Computed values

| Crystal | Symmetry | Method | Remark | Calculated band gap [eV] | expt. |
|---|---|---|---|---|---|
| tetragonal PS₂ | P4₂nm | HSE06+D3(BJ) | - | 0.83 | - |
| tetragonal VCr₇ | P4/mmm | HSE06 hybrid DFT | - | 0.00 | - |
| InGaP2 | Cmmm | HSE06 hybrid DFT | - | 0.00 | Ga0.5In0.5P (alloy, F-43m): band gap = 1.9 eV (298 K, direct, random alloy (disordered Ga/In)) |
| orthorhombic Pu (plutonium) | Fddd | HISS | doubtful: it relaxed to a cell whose proportions differ from the given one's by over 8% | 0.00 | band gap = 0 eV (γ, orthorhombic, metallic, no gap) |